Formula  Case  Functional  Remark  Result
gaseous SrI  name: strontium monoiodide  B2GP-PLYP-D3(BJ)//ωB97X-D3(BJ)  not checked against measurements; the neutral has a lower form  VIE 5.58 eV; IP_ad 5.61 eV; adiabatic electron affinity Eea 1.23 eV
gaseous YBr  name: yttrium monobromide  B2GP-PLYP-D3(BJ)//ωB97X-D3(BJ)  not checked against measurements  VIE 6.49 eV; IP_ad 6.47 eV; adiabatic electron affinity Eea 0.57 eV; vertical detachment energy (VDE) of the anion 0.65 eV
gaseous CF3  name: trifluoromethyl radical  B2GP-PLYP-D3(BJ)//ωB97X-D3(BJ)  not checked against measurements  VIE 11.18 eV; vertical electron affinity (VEA) 0.42 eV; vertical detachment energy (VDE) of the anion 2.95 eV
gaseous Ir(MeCp)(chd)  name: (1,3-cyclohexadiene)(methylcyclopentadienyl)iridium  B2GP-PLYP-D3(BJ)//ωB97X-D3(BJ)  not checked against measurements  VIE 7.20 eV; IP_ad 6.68 eV
gaseous AsH2(SH)  name: (sulfanyl)arsine  B2GP-PLYP-D3(BJ)//ωB97X-D3(BJ)  not checked against measurements  VIE 9.63 eV; IP_ad 9.06 eV; adiabatic electron affinity Eea 0.28 eV; vertical detachment energy (VDE) of the anion 1.38 eV
gaseous Zr(OiPr)2  name: diisopropoxozirconium  B2GP-PLYP-D3(BJ)//ωB97X-D3(BJ)  not checked against measurements; a ground state's spin is unsure  VIE 5.66 eV; IP_ad 5.44 eV; adiabatic electron affinity Eea 0.65 eV
gaseous GeF2(NH2)2  name: diaminodifluorogermane  r2SCAN-D4//ωB97X-D3(BJ)  not checked against measurements  VIE 10.23 eV; IP_ad 9.64 eV; adiabatic electron affinity Eea 0.31 eV; vertical detachment energy (VDE) of the anion 2.39 eV
gaseous C2HF  name: fluoroacetylene  PBE0-D3(BJ)//ωB97X-D3(BJ)  -  VIE 11.21 eV; IP_ad 10.94 eV
gaseous CoCp(CO)  name: carbonyl(cyclopentadienyl)cobalt  B2GP-PLYP-D3(BJ)//ωB97X-D3(BJ)  -  VIE 7.96 eV
gaseous TaMe2  name: dimethyltantalum  PBE0-D3(BJ)//ωB97X-D3(BJ)  not checked against measurements  VIE 6.62 eV; IP_ad 6.46 eV; vertical electron affinity (VEA) 0.38 eV
gaseous ZrOBr2  name: dibromooxozirconium  CCSD(T)//ωB97X-D3(BJ)  not checked against measurements  VIE 10.99 eV; IP_ad 10.16 eV; vertical electron affinity (VEA) 1.98 eV; adiabatic electron affinity Eea 2.17 eV; vertical detachment energy (VDE) of the anion 2.22 eV
gaseous SnMe3F  name: fluorotrimethyltin  CCSD(T)//ωB97X-D3(BJ)  not checked against measurements  VIE 10.26 eV; IP_ad 9.29 eV